DFT results

At the r²SCAN level, Au3Cu5 (Cmmm) shows a volume of 13.8 Å³ per atom.
According to r²SCAN, Li2BeGeSe4 (I-4) (keeping the Li2BeSiSe4 lattice) has a lowest optical phonon at the zone centre (negative if imaginary) of 79.85 cm⁻¹, a mean electronic relative permittivity of 5.526, a long-wavelength refractive index (mean over directions) of 2.351 and a birefringence (extraordinary less ordinary index) of 0.080.